DFT results

[GGA-PBEsol] rhombohedral hafnium tin sulfide HfSn₃S₈ in R-3m, -1.5% strain applied along the [1-100] axis: calculated band gap E_g = 0.5 eV